Formula  Space group  Case  Functional  Remark  Result
Al7BN8  Cm, No. 8  Hf substitutional on B (Hf_B), ordered alloy  r²SCAN with HSE06 band edges  a further charge may be stable; this method missed its lab check  highest stable defect charge state 1 e; lower end of the stable charge-state range 0.00 e
rhombohedral BTO  R3m, No. 160  Fe substitutional on Ba (Fe_Ba)  DD-RSH-CAM  a further charge may be stable; this method missed its lab check  highest stable defect charge state 2 e